Computed values

| Crystal | Case | Theory | Remark | Energy relative to the polar form [meV per 4-atom cell] |
|---|---|---|---|---|
| monolayer SnSe (SnS type) | at +2% biaxial strain, in a form with the polar displacement turned along the zigzag axis, on the polar form's lattice | r2SCAN+rVV10 | not checked against measurements | 102.37 |
| an SnS-type monolayer of GeSe | in a form with the polar displacement turned along the zigzag axis, on the polar form's lattice | LDA | not checked against measurements | 19.87 |
| monolayer SnTe (SnS type) | at +2% biaxial strain, in a form with the cell's two metals shifted opposite ways, on the polar form's lattice | r2SCAN+rVV10 | not checked against measurements | 46.82 |